A Ni_Ir center in Al2Ir (space group P4/mmm) (1 in 8) was studied in r²SCAN, where its DOS near EF (about ±0.4 eV) equals 0.303 states/eV per atom.
Within HSE06, the (100) surface of LaTeF (space group P4/nmm) (4.3 Å film) is found to have a VBM depth below vacuum of 5.89 eV.